Computed values

* amorphous Ga-Zn mixed oxide with a molar Ga-to-Zn ratio of 1:1, 17 O atoms (those within 4 Å of the defect) at an O vacancy with one H 2.2 Å away (charge -1; as H on metal; the missing O was bonded to 1 Ga and 3 Zn; the metals nearest to the vacant site are Zn at 1.5 Å, Zn at 1.9 Å, Zn at 2.1 Å, Ga at 2.3 Å and Ga at 3.4 Å): r2SCAN (remark: not checked against measurements; a learned potential made the glass; the structure isn't a minimum in HSE06; metals trap two of the electrons; without the cell's charged background, about 0.2 eV higher per unit of positive charge) site-averaged initial-state O 1s CLBE shift relative to the same sites without the defect -0.07 eV
* amorphous In-Ga oxide (In:Ga = 1:1), 12 O atoms (those within 4 Å of the defect) at an O vacancy (charge +2; the missing O was bonded to 1 In and 2 Ga; nearest metals Ga at 1.7 Å, Ga at 1.8 Å, In at 2.1 Å, Ga at 2.9 Å and Ga at 3.2 Å): r2SCAN (remark: not checked against measurements; a learned potential made the glass; includes a lasting rearrangement of the glass; without the cell's charged background, about 0.2 eV higher per unit of positive charge) site-averaged initial-state O 1s CLBE shift relative to the same sites without the defect 0.15 eV